DFT results

crystal; space group; case; functional; remark; result
dissociative ionization of gas-phase CF₃CN by electron impact to give CF₂CN⁺ + F + 2e⁻; -; parent molecule: trifluoroacetonitrile; B2GP-PLYP-D3(BJ)//ωB97X-D3(BJ); this method's mean absolute error is over its lab check's limit; thermodynamic energy threshold E_thr at 0 K 14.40 eV
IrAl; Pm-3m; O trapped at a vacancy of Ir; RPBE on rescaled r²SCAN geometries; "not checked against measurements; the real crystal is probably full of vacancies, unlike this ideal one"; "common logarithm of the vacancy content per matrix atom that puts half of the O in O–vacancy complexes at 100 °C -34.0; common logarithm of the vacancy content per matrix atom that puts half of the O in O–vacancy complexes at 400 °C -19.0; common logarithm of the vacancy content per matrix atom that puts half of the O in O–vacancy complexes at 800 °C -12.1"
amorphous HfO₂ with 6.7×10¹⁴ OH/cm²; -; "reaction HfCp(NMe2)3 → HfCp(NMe2)3* (between the inhibitors; HfCp(NMe2)3 = (cyclopentadienyl)tris(dimethylamido)hafnium) at a full inhibitor layer of 1,3-dimethylimidazol-2-ylidene (bound by IMe + H* → C5H9N2*; 0.8 per nm²), 1.19 nm² supercell"; HSE06-D3(BJ)//r²SCAN+rVV10; "not checked against measurements; one patch of a glass that a learned potential made"; reaction energy from the separated reactants to the adsorbed products -1.88 eV
B–H bond scission in adsorbed BH to give adatoms on fluorine-precovered Mo(110) (10.7 F atoms/nm²); -; surface cell area 1.12 nm²; optB88-vdW//rev-vdW-DF2; "the same calculation in rev-vdW-DF2 missed its lab check on clean surfaces' barriers; the layer has a lower arrangement that the search missed; the barrier may be too high, as the path starts above the reactants' lowest state"; "reverse barrier referenced to the products adsorbed separately 0.53 eV; transition-state destabilisation relative to the clean surface, both energies referenced to the gas (positive = less stable) 0.58 eV"
wurtzite AlN with Zn on 16.7% of the cation sites and Si on 16.7% of the cation sites; -; stress-free, one quasi-random Al32Zn8Si8N48 cell, single domain; r²SCAN+rVV10; not checked against measurements; "elastic constant C11 386 GPa; elastic constant C12 137 GPa; elastic constant C13 107 GPa; elastic constant C33 389 GPa; elastic constant C44 110 GPa"
cubic gallium(III) arsenide (GaAs); F4̄3m, no. 216; under (110)[11̄0] shear, all other stress components relaxed; r2SCAN; -; "volumetric strain at a shear strain of 21% -0.9 %; volumetric strain at a shear strain of 24.5% -1.2 %; volumetric strain at a shear strain of 28% -1.8 %; volumetric strain at a shear strain of 31.5% -2.5 %; volumetric strain at a shear strain of 35% -3.3 %; volumetric strain at a shear strain of 38.5% -4.2 %"
gaseous PtOF; -; name: fluorooxoplatinum; B2GP-PLYP-D3(BJ)//ωB97X-D3(BJ); not checked against measurements; anion vertical electron detachment energy (VEDE) 3.83 eV
MoO₂N* → MoON* + O* on the Mo/N-terminated β-Mo₂N(001) surface; -; -; harmonic transition-state theory on RPBE//rev-vdW-DF2; -; "log10 of the forward rate coefficient in s⁻¹ at 200 °C -0.2; log10 of the forward rate coefficient in s⁻¹ at 300 °C 2.2; log10 of the forward rate coefficient in s⁻¹ at 400 °C 3.8; lg(k_rev/s⁻¹) at 300 °C, site-normalised, unit coverages 9.9"
pristine surface of amorphous InGaZnO₄; -; N atom (bonded to 2 C and Sn, and to Ga of the surface) of intact adsorbed Sn(NMe2)4, θ = 0.86 nm⁻²; r²SCAN on r²SCAN+rVV10 geometries; one small patch, and a learned potential made the glass; "Q_Bader of N (ground state) -1.24 e; net Bader charge of the core-ionized nitrogen atom, core-hole charge included -1.19 e; ΔN_Bader of the adsorbate (core-hole state minus ground state, overestimates charge transfer) 0.26"
B₂H₆/MgO(100), clean surface; -; coverage 0.71 per nm², reacted: 1 of its B on 2 Mg and 1 O, rearranged, and in the adsorbate 1 B-H bond opened; RPBE-D3//r²SCAN+rVV10; "not checked against measurements; other products may be lower"; reactive adsorption energy E_ads vs. gas-phase adsorbate (more negative = stronger binding) -1.20 eV
unimolecular decomposition of SnClBr₃(g) to SnBr₃(g) and Cl(g); -; -; PBE0-D3(BJ)//ωB97X-D3(BJ); not checked against measurements; BDE at 0 K 3.40 eV
wurtzite gallium(III) nitride; P6₃mc, no. 186; nitrogen self-interstitial complexed with a hydrogen interstitial, charge +1, spin 1/2, about C1 symmetry, nucleus: N with 1 N at 1.34 Å and 2 Ga at 1.91 to 1.92 Å, part of the defect and with the most spin; PBEsol on HSE06 geometries; -; "isotropic ¹⁴N hfcc 17.6 MHz; nitrogen-14 anisotropic hyperfine parameter (A∥ − a)/2 29.7 MHz; ¹⁴N quadrupole coupling constant e²qQ/h -3.09 MHz; atomic spin population (Voronoi partitioning) 0.568 electrons"
zincblende AlN with 25% In cation substitution; -; σ = 0, single SQS configuration, Al₃₆In₁₂N₄₈; HSE06 on r²SCAN+rVV10 geometries; not checked against measurements; relative energy with respect to the wurtzite phase -61.4 meV per formula unit
SrF2(111); -; reaction Sr* + 2 F* + 2 Hacac(g) → Sr vacancy + Sr(acac)2(g) + 2 HF(g) at a top Sr atom (originally bonded to 7 F), 1.29 nm² cell; HSE06-D3(BJ)//r²SCAN+rVV10; r2SCAN+rVV10 missed its lab check on which materials etch; total reaction energy per atom removed 5.57 eV
beta-silicon nitride; P6₃/m, no. 176; arsenic substitutional on silicon, total magnetization (μB): 0 for q = +1, 1 for q = 0; r²SCAN + one-dimensional multiphonon theory with HSE06 coupling; "one charge is never the lowest (negative U); other routes probably dominate; depends on where the coupling is taken; such values missed their lab check badly, and real capture can be far faster"; electron trapping cross-section at 300 K, direct multiphonon mechanism, trap charge +1 before capture 4e-15 cm²
amorphous mixed oxide of indium, gallium and zinc in the atomic proportions 1:1:2; -; "O atom (bonded to 4 Zn; 2.50 Å from the defect) at an O vacancy (charge +2; the missing O was bonded to 1 In and 3 Zn; nearest metals In at 2.1 Å, Zn at 2.3 Å, Zn at 2.5 Å, Zn at 2.8 Å and Ga at 3.4 Å)"; r2SCAN; "such values missed their lab check; a learned potential made the glass"; "¹⁷O QCC (C_Q) 1.85 MHz; asymmetry parameter η of the electric field gradient tensor 0.70"
AlCl₃ on Cu(111); -; -; rev-vdW-DF2; -; "closest Al(ads)–Cu(surf) contact 2.50 Å; closest Cl(ads)–Cu(surf) contact 2.60 Å; r_max(Al–Cl), adsorbate-internal bonds 2.20 Å"
pristine Ru(0001); -; "reaction [C5HF6O2]* + RuO4 → [C5HF6O2]O2RuO2* at a full inhibitor layer of hexafluoroacetylacetone (enol) (bound by Hhfac → C5HO2F6* + ½ H2; 2.5 per nm²), cell footprint 1.57 nm², gas pressure set to 10 Pa"; transition-state theory on rev-vdW-DF2//r²SCAN+rVV10; "not checked against measurements; the product can fall back, so it assumes a further step that takes 1 s; with estimated vibrations"; "log10 of the net rate per site in s⁻¹ at 150 °C, ignoring competing reactions -12.4; log10 of the net rate per site in s⁻¹ at 250 °C, ignoring competing reactions -12.6; log10 of the net rate per site in s⁻¹ at 350 °C, ignoring competing reactions -12.7"
the gas-phase dissociative electron attachment e⁻ + Cu(acac) → Cu⁻ + acac; -; acac: acetylacetonato; r²SCAN-D4//ωB97X-D3(BJ); not checked against measurements; thermodynamic energy threshold E_thr at 0 K 2.23 eV
non-crystalline In-Ga oxide of metal composition In:Ga = 3:1; -; O atom (bonded to 1 In and 2 Ga at 1.81 to 2.19 Å), quenched sample no. 2, free of defects; r2SCAN; "such values missed their lab check; a learned potential made the glass"; "¹⁷O QCC (C_Q) 5.43 MHz; asymmetry parameter η of the electric field gradient tensor 0.17"
AlMe3 adsorbed on α-cristobalite SiO2(101) with 4.9 Si-CH3 per nm²; -; coverage 0.61 per nm², intact; r²SCAN+rVV10; -; "slab deformation energy 0.04 eV; E_def(adsorbate) 0.02 eV; interaction energy of adsorbate and substrate frozen in their adsorbed geometries -0.48 eV; nonlocal vdW term of the adsorption energy -0.26 eV"
one Ta adatom on free-standing monolayer h-BN with a four-atom hole (one N and its three neighbours) whose 6 rim atoms each carry one H; -; -; r²SCAN+rVV10; "this method missed its lab check; a lower state that displaces an atom of the sheet isn't counted"; "binding energy at the most stable site, relative to the free atom (positive = bound) 1.08 eV; ΔE at the most stable site vs. bulk Ta 7.23 eV; energy at the most stable site relative to an adatom on the pristine sheet -0.27 eV"
amorphous mixed oxide of indium, gallium and zinc in the atomic proportions 4:2:3; -; "O atom (bonded to 2 In and 1 Zn; 2.79 Å from the defect) at an O vacancy (charge +2; the missing O was bonded to 2 In and 2 Zn; nearest metals Zn at 2.3 Å, In at 2.5 Å, Zn at 2.6 Å, In at 3.1 Å and In at 3.3 Å)"; HSE06 on r²SCAN geometries; "such values missed their lab check; a learned potential made the glass"; ¹⁷O QCC (C_Q) 6.31 MHz
orthorhombic Lu₂Ni₃Si₅; Ibam, no. 72; DFT-r2SCAN optimised structure, c_0 < a_0 < b_0; LAK + Boltzmann transport with a constant mean free path; the same calculation in r2SCAN missed its lab check; "apparent carrier density 1/(e·abs(⟨R_H⟩)) at 295 K 0.732 ×10²² cm⁻³; Hall-effect mobility at 295 K per nm of carrier mean free path 3.69 cm2/V·s"